DFT results

## oxidative addition reaction CuCl + CH3CH2I → Cu(C2H5)ClI in the gas phase
CCSD(T)//ωB97X-D3(BJ) results
remark: the same calculation in ωB97M-V missed its lab check on activation energies; a lower saddle may exist; backside and radical paths weren't searched; its basis overbinds saddles with such heavy atoms, so the barrier is probably too low
transition-state enthalpy relative to the separated reactants at 298 K for the triplet pathway: 198.4 kJ mol⁻¹

## gas-phase reaction MoO2Cl2 + NH3 → MoO2Cl(NH2) + HCl
PBE0-D3(BJ) results
remark: not checked against measurements; the barrier from the reactants' complex may be much higher
enthalpy of activation at 298 K (one step, relative to separated reactants): 60.3 kJ mol⁻¹
activation entropy ΔS‡ at 298 K and 1 bar, elementary step, referenced to the isolated reactants: -139 J/(mol K)

## gas-phase abstraction reaction of H atoms with TaF5 to give TaF4 and HF
r²SCAN-D4//ωB97X-D3(BJ) results
remark: the same calculation in ωB97M-V missed its lab check on activation energies; strong spin-orbit coupling is left out
enthalpy barrier at 298 K with respect to the free reactants on the doublet potential energy surface: 50.7 kJ mol⁻¹

## gas-phase abstraction reaction of H atoms with ScBr3 to give ScBr2 and HBr
r²SCAN-D4//ωB97X-D3(BJ) results
remark: the same calculation in ωB97M-V missed its lab check on activation energies; the saddle lies below the separated products
enthalpy barrier at 298 K with respect to the free reactants on the doublet potential energy surface: 10.0 kJ mol⁻¹